Calculated properties

compound; symmetry; method; remark; formation energy referenced to the P-3m1 phases of Cs2BiF6 and K2BiF6 [meV per atom]
CsKBiF6; P3m1, trigonal; PBEsol; doubtful: the cell and its end members may not have kept one structure; 10.53